First-principles data

[transition-state theory on PBEsol with r2SCAN+rVV10's prefactor] Ni monomer at a close-packed step on Ag(100) (remark: the same calculation in r2SCAN+rVV10 missed its lab check on barriers; the adatom is metastable, as it's lower once it enters or rearranges the surface; functionals disagree on its spin; the prefactor is assumed, and may be tenfold off): Γex per path for step descent at 25 °C = 2.3e+07 s⁻¹, Γex per path for step descent at 100 °C = 2.6e+08 s⁻¹, Γex per path for step descent at 250 °C = 4.1e+09 s⁻¹, Γex per path for step descent at 400 °C = 1.9e+10 s⁻¹